First-principles data

PBE predicts that SnRh6CrC (No. 216) has a density ρ of 10.60 g/cm3, a ΔE vs. competing phases of 50 meV atom⁻¹, a cohesive energy of 5.62 eV/atom and a N(E_F) of 1.04 per eV per atom.

r2SCAN predicts that B8 baria has a density ρ of 6.19 g/cm3 and a cohesive energy of 5.17 eV/atom. When BaO (Fm-3m) is measured, the cohesive energy is 984 kJ/mol, or 5.1 eV per atom (heats of formation). When BaO (halite, Fm-3m) is measured, the density is 6.09 g/cm³ (calculated from molar volume).